Within PBEsol, TiTaO₄ [Cmmm, No. 65] (at 2.5 GPa) is found to have a total magnetic moment per atom of 0.1 Bohr magnetons per atom.